Computed values

Within DFT-r2SCAN, Ba2Au in #164 (+1.5% shear strain between [11-20] and [0001]) is found to have a minimum optical phonon frequency ω_min at the Γ point (imaginary modes negative) of 57.45 cm^-1. Within r2SCAN-L, SrHfO3 in Cmcm is found to have a V/N of 13.4 A^3/atom. Within DFT-r2SCAN, Hg2Tl4ClF3 in #21 is found to have a mean high-frequency relative permittivity of 4.813 and a n∞ (orientational average) of 2.194. Within PET-OMAD-S (machine-learned potential), CdInPS in #160 (remark: without LO-TO splitting) is found to have a highest Γ-point phonon frequency of 312 cm^-1.